{"compound": "wurtzite AlN", "space_group": "P63mc", "system": "Na on Al's site, charge 0, spin 1, about Cs symmetry, nucleus: Al with 4 N at 1.87 to 1.88 Å, 1.88 Å from the atom with the most spin, mean of 2 alike", "method": "HSE06 hybrid DFT", "remark": "the isotropic part lacks core polarization", "isotropic hyperfine parameter a for ²⁷Al [MHz]": -14.6, "²⁷Al dipolar hyperfine coupling b (A_∥ = a_iso + 2b) [MHz]": 0.51}
{"compound": "alpha-Al2O3", "space_group": "R-3c", "system": "nearest-neighbor Hf(Al)–Vac(O) pair, charge 0, spin 1/2, about C1 symmetry, nucleus: Al with 5 O at 1.85 to 2.00 Å, 3.15 Å from the atom with the most spin", "method": "PBEsol on HSE06 geometries", "remark": "the isotropic part lacks core polarization", "isotropic hyperfine parameter a for ²⁷Al [MHz]": -35.5, "²⁷Al dipolar hyperfine coupling b (A_∥ = a_iso + 2b) [MHz]": -1.29}